Simulation summary

Within r²SCAN+rVV10, atomic Cl adsorbed on hydroxylated α-Al2O3(1-102), with 4.1 terminal OH and 4.1 bridging OH per nm² (coverage 0.82 per nm²) is found to have a shortest interfacial Cl-Al bond, adsorbate Cl to substrate Al of 2.37 Å.